## MoHf3C2Si2 (P3m1, trigonal), neutral Si-site vacancy (VSi) (next to 3 Hf and 3 Mo), 32-site supercell
DFT-PBEsol results
average DOS within approximately ±0.4 eV of the Fermi level: 0.361 states/eV per atom

## Au-In compound Au3In4 (I-43d, cubic)
DFT-HSE06 results
remark: doubtful
average DOS within approximately ±0.4 eV of the Fermi level: 0.247 states/eV per atom

## yttrium niobium carbide Y2Nb3C4 (C2/m, monoclinic)
DFT-HSE06 results
average DOS within approximately ±0.4 eV of the Fermi level: 0.255 states/eV per atom

## iron manganese silicide Fe4MnSi7 (I4/mmm, tetragonal), pair arrangement: intermediate
PBEsol+SOC results
average DOS within approximately ±0.4 eV of the Fermi level: 0.447 states/eV per atom
net spin magnetic moment per cell: 7.954 Bohr magnetons
largest single-site spin moment (m_max): 3.129 Bohr magnetons
highest atom-resolved orbital moment m_L in absolute value: 0.014 Bohr magnetons

## palladium platinum antimonide PdPt2Sb2 (R-3m, rhombohedral), In-on-Sb substitution (InSb), 1 out of 14
HISS results
average DOS within approximately ±0.4 eV of the Fermi level: 0.292 states/eV per atom

## zirconium molybdenum vanadium sulfide ZrMo2VS8 (Pmm2, orthorhombic), Te-on-S substitution (Te(S)) (next to 2 Mo and 1 V), 1 out of 16
r2SCAN+rVV10+SOC results
average DOS within approximately ±0.4 eV of the Fermi level: 0.508 states/eV per atom

## Zr6NO2 (Pnnm, orthorhombic), neutral N-site vacancy (VN), 36-site supercell
DFT-PBEsol results
average DOS within approximately ±0.4 eV of the Fermi level: 0.608 states/eV per atom

## TaWMo14 (P4/mmm), neutral Ta-on-Mo antisite (site 5 of 5), 32-atom cell
DFT-PBEsol results
average DOS within approximately ±0.4 eV of the Fermi level: 0.559 states/eV per atom

## Mg-Hf-Pd compound MgHfPd2 (P63/mmc, hexagonal), neutral Hf-on-Mg antisite (HfMg), 32-site supercell
DFT-HSE06 results
average DOS within approximately ±0.4 eV of the Fermi level: 0.504 states/eV per atom

## Zn-Sn compound ZnSn2 (I4/mcm, tetragonal)
optPBE-vdW results
average DOS within approximately ±0.4 eV of the Fermi level: 0.442 states/eV per atom

## VMoMnFeAl (R3m), In substituting for Al, 1 in 7
rMS-RPBEl results
average DOS within approximately ±0.4 eV of the Fermi level: 0.593 states/eV per atom

## L12 Pd3Fe, Re-on-Pd substitution (RePd), 1 out of 24
WC results
remark: doubtful
average DOS within approximately ±0.4 eV of the Fermi level: 0.959 states/eV per atom
spin polarization near the Fermi level: -43.13 %
net spin magnetic moment per cell: 30.68 Bohr magnetons
largest single-site spin moment (m_max): 3.234 Bohr magnetons

## Eu3Cu2Zn2P4 (P-3m1), neutral P-on-Cu antisite, 33-atom cell
HSE12s results
average DOS within approximately ±0.4 eV of the Fermi level: 0.079 states/eV per atom
spin polarization near the Fermi level: 53.08 %
net spin magnetic moment per cell: 63 Bohr magnetons
largest single-site spin moment (m_max): 6.954 Bohr magnetons

## MgCuP (P63/mmc)
SCAN+rVV10 results
average DOS within approximately ±0.4 eV of the Fermi level: 0.095 states/eV per atom

## vanadium sulfide V5S8 (C2/m, monoclinic), Au-on-vanadium substitution (Au(V)) (site 1 of 3), 1 out of 10
DFT-PBEsol results
average DOS within approximately ±0.4 eV of the Fermi level: 0.709 states/eV per atom
spin polarization near the Fermi level: 14.39 %
net spin magnetic moment per cell: 3.696 Bohr magnetons
largest single-site spin moment (m_max): 1.365 Bohr magnetons

## TaWSe3Te (Imm2), neutral W vacancy, 24-atom cell
SG4 results
average DOS within approximately ±0.4 eV of the Fermi level: 0.513 states/eV per atom

## Al3Ga3N4P2 (P3m1, trigonal), neutral N-site vacancy (VN) (site 3 of 4), 36-site supercell
DFT-HSE06 results
average DOS within approximately ±0.4 eV of the Fermi level: 0.099 states/eV per atom

## calcium manganese germanide Ca2MnGe2 (C2/m, monoclinic), neutral Ca-site vacancy (VCa) (5-fold site), 30-site supercell
DFT-r2SCAN results
average DOS within approximately ±0.4 eV of the Fermi level: 0.275 states/eV per atom
spin polarization near the Fermi level: 5.10 %
net spin magnetic moment per cell: 0.102 Bohr magnetons
largest single-site spin moment (m_max): 4.046 Bohr magnetons

## Mo-Pt-Cu compound Mo3Pt2Cu3 (P-4m2, tetragonal), neutral Mo-on-Cu antisite (MoCu) (next to 4 Cu, 4 Mo and 4 Pt), 32-site supercell
r2SCAN+SOC results
average DOS within approximately ±0.4 eV of the Fermi level: 0.587 states/eV per atom

## W-Mo compound W3Mo5 (Pmm2, orthorhombic), vanadium-on-Mo substitution (site 3 of 5), 1 out of 20
DFT-HSE06 results
average DOS within approximately ±0.4 eV of the Fermi level: 0.380 states/eV per atom

## ScAg5 (P4/mmm), Cd substituting for Ag (next to 10 Ag), 1 in 20
DFT-PBEsol results
average DOS within approximately ±0.4 eV of the Fermi level: 0.439 states/eV per atom

## yttrium ruthenium zinc carbide YRu2Zn2C (P4/mmm, tetragonal), neutral Zn interstitial (Zn(i)), 24-site supercell
DFT-HSE06 results
average DOS within approximately ±0.4 eV of the Fermi level: 0.282 states/eV per atom

## LaNi3Cu2 (P6/mmm), neutral Cu vacancy, 36-atom cell
DFT-HSE06 results
average DOS within approximately ±0.4 eV of the Fermi level: 0.350 states/eV per atom

## Y-Cu-Zn-Ga compound Y4CuZn2Ga (R-3m, rhombohedral), Mg-on-Zn substitution (MgZn), 1 out of 8
r2SCAN+SOC results
average DOS within approximately ±0.4 eV of the Fermi level: 0.738 states/eV per atom

## scandium nitride Sc3N2 (P-3m1, trigonal)
r2SCAN-L results
average DOS within approximately ±0.4 eV of the Fermi level: 0.381 states/eV per atom

## Ti-Pt-Cu compound TiPtCu4 (F-43m, cubic)
DFT-HSE06 results
average DOS within approximately ±0.4 eV of the Fermi level: 0.326 states/eV per atom
G_H: 60.73 GPa
isotropic Young's modulus in the Voigt–Reuss–Hill (VRH) scheme: 163.1 GPa
elastic stiffness constant C11: 271.0 GPa
elastic stiffness constant C12: 123.5 GPa
elastic stiffness constant C44: 53.34 GPa

## zirconium titanium nitride Zr5Ti2N7 (I4/mmm, tetragonal), Nb-on-Ti substitution (NbTi), Nb doping level: 25%
GAM results
average DOS within approximately ±0.4 eV of the Fermi level: 0.414 states/eV per atom

## strontium calcium iron oxide Sr3CaFe4O12 (Amm2, orthorhombic), K-on-Sr substitution (KSr) (site 3 of 3), 1 out of 6
DFT-HSE06 results
average DOS within approximately ±0.4 eV of the Fermi level: 0.070 states/eV per atom
spin polarization near the Fermi level: 93.36 %
largest single-site spin moment (m_max): 3.543 Bohr magnetons

## Mg-Ga compound Mg5Ga2 (C2/c, monoclinic), Cd-on-Ga substitution (CdGa), 1 out of 8
OFR2 results
average DOS within approximately ±0.4 eV of the Fermi level: 0.332 states/eV per atom

## Sr-Cu-Ga compound SrCuGa6 (P4/mmm, tetragonal)
DFT-PBEsol results
average DOS within approximately ±0.4 eV of the Fermi level: 0.238 states/eV per atom

## Zr-Cu-Zn compound ZrCu2Zn (Fm-3m, cubic), neutral Zr-on-Zn antisite (ZrZn), 32-site supercell
DFT-r2SCAN results
average DOS within approximately ±0.4 eV of the Fermi level: 0.476 states/eV per atom

## Co-Sn compound CoSn2 (I4/mcm, tetragonal)
HSE12 results
average DOS within approximately ±0.4 eV of the Fermi level: 0.275 states/eV per atom